amorphous In-Ga-Zn oxide (In:Ga:Zn = 3:1:1), Ga atom (bonded to 4 O; 3.86 Å from the defect) at an O vacancy with one H 2.8 Å away (charge -1; as H on metal; the missing O was bonded to 3 In and 1 Ga; the metals nearest to the vacant site are Ga at 1.4 Å, In at 2.0 Å, In at 2.5 Å, In at 3.6 Å and Ga at 3.9 Å) / LAK on r2SCAN geometries (remark: such values missed their lab check; a learned potential made the glass; metals trap two of the electrons, and in HSE06 such forms are almost never as stable as charge +1) / NQCC C_Q for Ga-71 9.3 MHz
diamond-cubic Ge, Sb_Ge–V_Ge pair, in the -1 charge state with spin 1, roughly C_3v point symmetry, at the measured lattice / HSE (remark: the ground state is unsure; probably depends on the cell's size) / combined contribution of all germanium atoms to the net spin magnetisation 1.99 electrons / combined contribution of all antimony atoms to the net spin magnetisation 0.01 electrons
amorphous Ga-Zn oxide (Ga:Zn = 1:5), Zn atom (bonded to 3 O; to 4 O without the defect; 2.98 Å from the defect) at interstitial H (charge -1; as a hydroxyl; nearest metals Zn at 2.4 Å, Zn at 2.4 Å, Zn at 2.5 Å, Ga at 2.6 Å and Zn at 2.8 Å) / r²SCAN (remark: not checked against measurements; a learned potential made the glass; metals trap two of the electrons, and in HSE06 such forms are almost never as stable as charge +1; without the cell's charged background, about 0.2 eV higher per unit of positive charge; with the core hole its sign may differ) / initial-state zinc 1s core-electron binding energy minus its mean value in the film without defects 0.64 eV / Zn 1s binding energy shift without final-state effects, relative to the same atom in the absence of the defect 0.74 eV
NbC (Fm-3m), Sb diffusion via vacancies, at a C lattice site with a paired C vacancy, rich limits bounded by the pure elements or by spontaneously forming vacancies, no competing compounds included / optB86b-vdW on r2SCAN geometries (remark: the same calculation in r2SCAN missed its lab check; diffusion in real samples may be far faster) / activation energy of diffusion with equilibrium vacancies, Nb-rich 3.18 eV / activation energy of diffusion with equilibrium vacancies, C-rich 3.31 eV
Ru impurity at the fcc Rh Σ9 (114)[1-10] symmetric tilt GB, substitutional (Rh replaced), solute loading 0.82 atoms per nm² / PBEsol + Landauer transport (remark: the same calculation in r2SCAN missed its lab check on pure metals' clean boundaries; may not be converged) / solute-induced increase in specific grain boundary resistance 0.007 fΩ m² / specific resistance (resistance × area) 0.426 fΩ m² / electron reflection coefficient R (mean) 50.1 % / Landauer conductance per unit area 1.175 ×10¹⁵ S/m²
interstitial O near the interface of Hf0.5Zr0.5O2/SiO2 on Si(001), 1.5 Å into the amorphous SiO2 from interface 2, the first interface of SiO2 with Hf0.5Zr0.5O2, bonded to 1 O + 1 Si at charge 0, bonded to 2 Si at charge -2 / HISS (remark: one site in one model; one charge is only metastable; the defect moves or rebonds away from this site; not converged with the cell's size; its depth differs with its charge; the same calculation in HSE06 missed its lab check) / ε(-1/-2) − E_VBM, Si -1.00 eV
C on Hf's site near the interface of monoclinic HfO2(001) on amorphous SiO2, interface 2, 0.4 Å deep in monoclinic HfO2, 7 bonds to O / TASK (remark: one site in one model; shallow levels aren't counted; includes a wider rearrangement of the stack; its depth differs with its charge) / stable charge state with the Fermi level at the VBM of monoclinic HfO2 2 e / defect charge state favoured when the Fermi level sits at the conduction-band minimum of m-HfO2 -2 e
clean (100) surface of silicon with p(2×2) ordering of buckled dimers, Pt atom (bonded to 5 C, and to Si of the surface) of intact adsorbed Pt(MeCp)Me3, adsorbate coverage of 0.85 per nm² / PBEsol ΔSCF on r2SCAN+rVV10 geometries (remark: not checked against measurements; partly dissociated, with a bond stretched by over 18%; at best metastable, as a reacted form is lower; less sure for a transition metal in a compound) / core-level Pt 4f7/2 binding-energy shift (relative to Pt bonded to 8 C in gaseous Pt(MeCp)Me3) -1.04 eV